Computed values

We ran v2-sregTM on Sc4BiSe2 (P21/m, No. 11) and found that its average DOS within approximately ±0.4 eV of the Fermi level is 0.657 states/eV per atom.
We ran DFT (PBEsol) on neutral Ni_Mn in MnNiCu2 (I-4m2, No. 119) (32 atoms per supercell) and found that its average DOS within approximately ±0.4 eV of the Fermi level is 0.523 states/eV per atom, its DOS spin polarization near EF is -10.63 %, its total magnetization of the cell is 28.89 Bohr magnetons and its maximum local spin moment is 3.411 Bohr magnetons.
We ran rev-vdW-DF2 on WAs2 (tungsten diarsenide) (C2/m, No. 12) and found that its average DOS within approximately ±0.4 eV of the Fermi level is 0.416 states/eV per atom.
We ran DFT (PBEsol) on a neutral Zr vacancy in Sc3ZrO (Pm-3m) (40-atom cell) and found that its average DOS within approximately ±0.4 eV of the Fermi level is 1.157 states/eV per atom.
We ran WC on neutral Te_Se (next to 2 Mo and 1 Nb) in a sheet of NbMo2Se4Te2 (27 atoms per supercell) and found that its average DOS within approximately ±0.4 eV of the Fermi level is 0.540 states/eV per atom.
We ran hybrid DFT (HSE06) on Ni_Si (site 2 of 3) in SrSi6 (Cmcm, No. 63) (1 out of 36) and found that its average DOS within approximately ±0.4 eV of the Fermi level is 0.238 states/eV per atom.
When neutral V_Al (14-fold site) in Ru5CoAl6 (P4/mmm, No. 123) (24 atoms per supercell) is calculated with hybrid DFT (HSE06), the average DOS within approximately ±0.4 eV of the Fermi level is 0.608 states/eV per atom.
We ran r²SCAN+SOC on Cd substituting for Ca (3-fold site) in Ca8Pt5Au (I-4) (1 in 16) and found that its average DOS within approximately ±0.4 eV of the Fermi level is 0.404 states/eV per atom.
When Ga_Ge in HfRh6Ge3P (P-6m2, No. 187) (1 out of 9) is calculated with r²SCAN+rVV10, the average DOS within approximately ±0.4 eV of the Fermi level is 0.435 states/eV per atom.
We ran MS1 on In5Sn3 (P4/mmm, No. 123) and found that its average DOS within approximately ±0.4 eV of the Fermi level is 0.456 states/eV per atom.
We ran DFT (r2SCAN) on neutral V_Co in Ti4CoZn3 (P4/mmm, No. 123) (32 atoms per supercell) (remark: doubtful: a missing or small moment may come from starting with too little spin, or none) and found that its average DOS within approximately ±0.4 eV of the Fermi level is 0.846 states/eV per atom.
We ran DFT (PBEsol) on a neutral Ru vacancy in RuCo2Al3 (P4/mmm) (24-atom cell) and found that its average DOS within approximately ±0.4 eV of the Fermi level is 0.477 states/eV per atom.
We ran DFT (PBEsol) on Zn_Al (site 4 of 4) in TiNb2Al9 (Fmmm, No. 69) (1 out of 27) and found that its average DOS within approximately ±0.4 eV of the Fermi level is 0.317 states/eV per atom.
We ran DFT (r2SCAN) on CoRuNi2Si2 (Pmn21, No. 31) and found that its average DOS within approximately ±0.4 eV of the Fermi level is 0.484 states/eV per atom, its DOS spin polarization near EF is -40.84 %, its Voigt–Reuss–Hill shear modulus is 82.94 GPa, its E_VRH is 220.3 GPa, its maximum local spin moment is 1.472 Bohr magnetons and its mixing enthalpy with respect to Pnma CoNiSi and Pnma RuNiSi is -12.94 meV per atom.
We ran GAM on Fe6PdNi5 (Cmmm, No. 65) and found that its average DOS within approximately ±0.4 eV of the Fermi level is 0.762 states/eV per atom, its DOS spin polarization near EF is -64.24 % and its maximum local spin moment is 2.948 Bohr magnetons.
When Ag2SnSbTe4 (P2/m, No. 10) is calculated with DFT (PBEsol), the average DOS within approximately ±0.4 eV of the Fermi level is 0.328 states/eV per atom.
We ran optPBE-vdW on neutral Ti_Zn in Ti2Rh9Zn (P4/mmm, No. 123) (48 atoms per supercell) and found that its average DOS within approximately ±0.4 eV of the Fermi level is 0.898 states/eV per atom.
When neutral Zr_Ga in Zr2PtGa2 (P4/mbm, No. 127) (30 atoms per supercell) is calculated with r²SCAN+D3(BJ)+SOC, the average DOS within approximately ±0.4 eV of the Fermi level is 0.439 states/eV per atom.
When Ca2Pt3PdGe4 (C222, No. 21) is calculated with rev-vdW-DF2, the average DOS within approximately ±0.4 eV of the Fermi level is 0.475 states/eV per atom.
When Bi_Zr (8-fold site) in Mn5Si3-type Zr5Si3 (x_Bi = 3.33%) is calculated with HISS, the average DOS within approximately ±0.4 eV of the Fermi level is 0.399 states/eV per atom.
We ran DFT (PBEsol) on Pt_Pd (site 1 of 3) in Pd4NiCuSn2 (Pmmm, No. 47) (x_Pt = 25%) and found that its average DOS within approximately ±0.4 eV of the Fermi level is 0.387 states/eV per atom.
We ran hybrid DFT (HSE06) on Ta2Ru5Al3 (P-1) and found that its average DOS within approximately ±0.4 eV of the Fermi level is 0.300 states/eV per atom.
We ran N12 on Pb_In (next to 3 Pd, 2 Pt and 6 Ti) in Ti2PtPdIn2 (P-6m2, No. 187) (1 out of 12) and found that its average DOS within approximately ±0.4 eV of the Fermi level is 0.846 states/eV per atom.
We ran DFT (PBEsol) on K2NiF4-type Sr2CrO4 and found that its average DOS within approximately ±0.4 eV of the Fermi level is 0.341 states/eV per atom, its DOS spin polarization near EF is 89.64 % and its maximum local spin moment is 1.584 Bohr magnetons.
We ran hybrid DFT (HSE06) on a neutral Sb vacancy (4-fold site) in Ba2Pd4SnSb3 (P-4m2) (30-atom cell) and found that its average DOS within approximately ±0.4 eV of the Fermi level is 0.455 states/eV per atom.
When neutral Sn_i in Ti6GaSn2 (P31m, No. 157) (27 atoms per supercell) is calculated with DFT (LDA), the average DOS within approximately ±0.4 eV of the Fermi level is 0.966 states/eV per atom.
When Mn_Hf in HfTi4Al2C3 (R3m, No. 160) (1 out of 4) is calculated with DFT (PBEsol), the average DOS within approximately ±0.4 eV of the Fermi level is 0.387 states/eV per atom, the DOS spin polarization near EF is 4.52 %, the total magnetization of the cell is 0.955 Bohr magnetons and the maximum local spin moment is 0.940 Bohr magnetons.
When Ag_Au in L10 AuCu (x_Ag = 12.5%) is calculated with hybrid DFT (HSE06), the average DOS within approximately ±0.4 eV of the Fermi level is 0.224 states/eV per atom.
We ran r²SCAN+D3(BJ) on Ti4AgZn (P4/mmm, No. 123) and found that its average DOS within approximately ±0.4 eV of the Fermi level is 0.702 states/eV per atom.
We ran DFT (LDA) on Ga substituting for Al in Ti3AlC (Pm-3m) (1 in 8) and found that its average DOS within approximately ±0.4 eV of the Fermi level is 0.688 states/eV per atom.
We ran MS0 on ScMo2In4 (I4/mmm, No. 139) and found that its average DOS within approximately ±0.4 eV of the Fermi level is 0.545 states/eV per atom.
When a neutral Co-on-Ti antisite (11-fold site) in Ti6CoS2 (P31m) (27-atom cell) is calculated with hybrid DFT (HSE06), the average DOS within approximately ±0.4 eV of the Fermi level is 0.508 states/eV per atom.